We ran GGA-PBEsol on a neutral vacant Mn site (VMn) (6-fold site) in Nb$_6$Mn$_3$O$_{11}$ (space group P$\bar{3}$m1) (periodic cell with 40 atoms) (remark: not the ground state) and found that its total spin magnetic moment of the cell is 23 μB and its largest on-site spin moment is 4.167 μB. We ran mBEEF on a neutral vacant Al site (VAl) in SrAlNbO$_5$ (space group C2/c) (periodic cell with 32 atoms) and found that its total spin magnetic moment of the cell is 3.001 μB and its largest on-site spin moment is 0.669 μB. We ran HSE on a neutral vacant S site (VS) (site 4 of 4) in MnS$_2$ (space group Pm) (periodic cell with 24 atoms) and found that its total spin magnetic moment of the cell is 2 μB and its largest on-site spin moment is 3.695 μB. We ran GGA-PBEsol on Cu incorporated on the Ta sublattice (Cu$_{\mathrm{Ta}}$) in trirutile Ta$_2$VO$_6$ (1/8 substitution) (remark: not the ground state) and found that its total spin magnetic moment of the cell is 8 μB and its largest on-site spin moment is 1.639 μB. We ran r²SCAN on P incorporated on the N sublattice (PN) (next to 2 Fe) in Ac$_2$FeN$_3$ (space group Immm) (1/18 substitution) (remark: doubtful: the moment doesn't fit the electron count, so bands are partly filled on this k-mesh) and found that its total spin magnetic moment of the cell is 1.107 μB and its largest on-site spin moment is 2.998 μB. When F substituting for O in RbAgO2 (space group Pmmm) (1 in 16) is calculated with TASK, the total spin magnetic moment of the cell is 0.996 μB and the largest on-site spin moment is 0.190 μB. We ran GGA-PBEsol on Cr incorporated on the Ge sublattice (CrGe) in orthorhombic CaGeO$_3$ perovskite (1/8 substitution) and found that its total spin magnetic moment of the cell is 2 μB and its largest on-site spin moment is 1.681 μB. We ran GGA-PBEsol on Sn substituting for P (site 2 of 2) in Al7P4As3 (space group C2) (1 in 8) (remark: doubtful: it relaxed to a cell whose proportions differ from the given one's by over 8%) and found that its total spin magnetic moment of the cell is 0.131 μB and its largest on-site spin moment is 0.025 μB. When Al incorporated on the vanadium sublattice (Al$_{\mathrm{V}}$) in wolframite-type InVO$_4$ (space group P2/c) (1/4 substitution) is calculated with r²SCAN, the total spin magnetic moment of the cell is 2 μB and the largest on-site spin moment is 0.699 μB. When a neutral vacant In site (VIn) (site 2 of 4) in In$_4$Ga$_2$P$_5$As (space group Pm) (periodic cell with 24 atoms) is calculated with PBEsol+D3(BJ) (remark: doubtful: the moment doesn't fit the electron count, so bands are partly filled on this k-mesh), the total spin magnetic moment of the cell is 0.736 μB and the largest on-site spin moment is 0.096 μB. When a neutral Cr self-interstitial (Cr$_{\mathrm{i}}$) in KFeCr$_2$O$_8$ (space group C2/m) (periodic cell with 36 atoms) is calculated with r²SCAN+rVV10 (remark: not the ground state), the total spin magnetic moment of the cell is 17 μB and the largest on-site spin moment is 3.840 μB. We ran PBEsol+SOC on a neutral Mg vacancy (site 1 of 2) in Mg4CdZnO6 (space group C2/m) (24-atom cell) and found that its total spin magnetic moment of the cell is 1.999 μB, its largest on-site spin moment is 0.327 μB and its largest absolute orbital contribution to an atom's magnetic moment is 0.015 μB.